At the DFT-HSE06 level, Tl₂MgH₄ in I4/mmm, No. 139 shows a softest optical mode frequency at q = 0 (negative if unstable) of -160.4 cm^-1.
At the SevenNet-l3i5 (machine-learned potential) level, Co₂Au₂GaSb in P-6m2, No. 187 shows a softest optical mode frequency at q = 0 (negative if unstable) of -77.21 cm^-1.
At the rVV10 level, C10F4N4S4 in P21/c (on the lattice of C10H4N4S4) shows a softest optical mode frequency at q = 0 (negative if unstable) of 38.76 cm^-1.
At the SevenNet-l3i5 (machine-learned potential) level, MoTi₅ZrN₇ in R3m, No. 160 shows a softest optical mode frequency at q = 0 (negative if unstable) of 59.67 cm^-1.
At the MACE-MPA-0 (machine-learned potential) level, Ti₂Ta₂Ru₂Co₃Ni₃ in Cm, No. 8 shows a softest optical mode frequency at q = 0 (negative if unstable) of -32.98 cm^-1.
According to PET-OMat-S (machine-learned potential), Cd3BeSeTe3 in P3m1 has a softest optical mode frequency at q = 0 (negative if unstable) of 23.70 cm^-1.
At the MACE-MPA-0 (machine-learned potential) level, CdCu₇O₈ in P3m1, No. 156 shows a softest optical mode frequency at q = 0 (negative if unstable) of 21.30 cm^-1.
At the PET-OMat-S (machine-learned potential) level, Pt₃AgRh₄ in P2/m, No. 10 shows a softest optical mode frequency at q = 0 (negative if unstable) of 73.80 cm^-1.
At the DFT-PBEsol level, CuGaCl₃Br in P1, No. 1 shows a softest optical mode frequency at q = 0 (negative if unstable) of 44.50 cm^-1, a mean clamped-ion dielectric constant of 3.543 and an orientationally averaged refractive index in the long-wavelength limit of 1.882.
According to DFT-HSE06, Pb₂Ti₂O₅ in P4/mmm, No. 123 has a softest optical mode frequency at q = 0 (negative if unstable) of -209.9 cm^-1.
According to optPBE-vdW, Ti₃Te₂Se in R32, No. 155 has a softest optical mode frequency at q = 0 (negative if unstable) of 119.1 cm^-1.
According to PET-OMat-S (machine-learned potential), Pd₅Au in P4/mmm, No. 123 has a softest optical mode frequency at q = 0 (negative if unstable) of 55.73 cm^-1.